r²SCAN predicts that an extra Ge atom in organosilicate glass (SiCOH) with one methyl group to three Si (charge +2, mean over cells' lowest sites) (remark: the glass is a bond-switching model) has a QTAIM charge of Ge of 1.44 e and a net spin magnetization of 0.0 μB.

r2SCAN molecular dynamics predicts that one impact of a neutral 25 eV Xe atom on adsorbate-free Mo(110) (normally incident on a substrate at 0 K, aimed 0.1 Å off the outermost molybdenum atom, along a line 0.10 Å from top-layer molybdenum and 1.47 Å from molybdenum 2.1 Å beneath the top, depths from the outermost substrate atom, negative on the vacuum side) (remark: the total energy wasn't well conserved; one trajectory, not a mean) has a slab kinetic energy at 1.3 fs of 0.00 eV, a slab kinetic energy at 11.6 fs of 0.00 eV, a slab kinetic energy at 22.3 fs of 0.00 eV, a slab kinetic energy at 33 fs of 0.01 eV, a slab kinetic energy at 44.2 fs of 0.47 eV and a slab kinetic energy at 52.2 fs of 6.68 eV.